Compound, Symmetry, System, Theory, Remark, Ionisation energy [eV], experiment
VPt3S2Se6, -, 2D form, hybrid DFT (HSE06), -, 5.9, -
Ba2NiF6(0001) surface, P-3m1, 9.0 Å film, DFT (PBEsol), -, 4.0, -
Sn2SSe, Pmc21, "sheet, 1 layer", rev-vdW-DF2, -, 4.6, -
MgPb2Sn2S5, R3m, "(11-20) surface, 6.0 Å film", hybrid DFT (HSE06), -, 4.7, -
SrHI, P4/nmm, "2D form, 1 layer", DFT-LDA, -, 6.7, -
Mg2VI6, C2/m, "2D form, 2 layers", r2SCAN+D3(BJ), -, 5.4, -
FrK2As, Fm-3m, "(110) surface, 5.9 Å film", hybrid DFT (HSE06), -, 2.0, -
CoC4N2H4Cl2, -, "P at the C position (P_C) in a sheet, 1 in 8", HISS, "doubtful: the run may have ended in a false, metastable or unconverged electronic or spin state", 6.3, -
GaTaO4(010) surface, Pbcn, 11.6 Å film, r2SCAN+D3(BJ), -, 7.4, -
KCNS, Pbcm, "(010) surface, 6.6 Å film", HSE06@PBE, -, 6.9, -
Ta2SnO6, C2/m, "(010) surface, 7.7 Å film", DFT (r2SCAN), -, 5.8, -
Zn5S2Te3, I-4m2, "(100) surface, 6.2 Å film", HSE12s, -, 5.7, -
Zn2STe(11-20) surface, R3m, 8.1 Å film, HSE06@PBE, -, 6.0, -
Na2UO4, Pbam, "(100) surface, 11.4 Å film", DFT (PBEsol), -, 5.7, -
SnS(001) surface, P212121, 19.4 Å film, HISS, "doubtful: the cells may differ in a second way, such as a distortion that only some of them made, so their differences needn't come from the stated change", 4.7, "SnS (Pnma): ionisation energy 4.71 eV (single crystal, 300 K, XPS)"
LiO2(001) surface, Pbca, 7.4 Å film, vdW-DF3-opt1, -, 5.2, -
RbNa2Bi(110) surface, Fm-3m, 14.1 Å film, hybrid DFT (HSE06), -, 3.2, -
SbGaS2Te(010) surface, Cc, 18.6 Å film, hybrid DFT (HSE06), -, 5.7, -
Pb4SnS2Se3(010) surface, Cm, 8.5 Å film, hybrid DFT (HSE06), -, 4.8, -
CsVCl6, C2/m, "(010) surface, 6.9 Å film", DFT (r2SCAN), -, 7.4, -
HfGeO4, I41/amd, "(100) surface, 10.0 Å film", hybrid DFT (HSE06), -, 8.4, -
BeZn2Te3, -, "(100) film, about 8 Å thick ({110} on the underlying cubic axes), with O for the outermost Te", DFT (r2SCAN), -, 6.4, -
WO2Cl2, Cc, "2D form, 3 layers", hybrid DFT (HSE06), -, 8.9, -
In2NAs(110) surface, Pmc21, 16.9 Å film, hybrid DFT (HSE06), -, 5.3, -
PbTe, -, "(11-20) thin film, about 11 Å thick", HISS, -, 4.5, -
Sn3Ge2Si, I-4m2, "(100) surface, 8.6 Å film, hydrogen-capped", DFT (PBEsol), -, 4.5, -
KF, Pm-3m, "(110) surface, 11.2 Å film", DFT (PBEsol), -, 5.5, KF (Fm-3m): ionisation energy 10.44 eV (photoelectric threshold)
InGaSSe, -, "Pb at the Ga position (Pb_Ga) in a sheet, 1 in 9", r2SCAN+rVV10, -, 5.4, -
Bi2Te3, Pnma, "2D form, 1 layer", HSE06+D3, -, 5.6, Bi2Te3 (R-3m): ionisation energy 5.3 eV (photoemission threshold)
Na3GaI4(100) surface, I4/mmm, 12.8 Å film, WC, -, 4.9, -
Cd2Zn2S3Se, R3m, "(11-20) surface, 10.0 Å film", hybrid DFT (HSE06), -, 6.5, -
In2Ga2P3As(11-20) surface, P3m1, 8.0 Å film, DFT (r2SCAN), -, 5.5, -